{"compound": "Fe3Co", "space_group": "P4/mmm", "system": "transition: Curie", "method": "PBE disordered spins, mean field", "MFA Curie temperature from disordered spin configurations [K]": 1979}
{"compound": "half-Heusler MnPdSb", "system": "transition: Curie", "method": "PBE disordered spins, mean field", "MFA Curie temperature from disordered spin configurations [K]": 1102}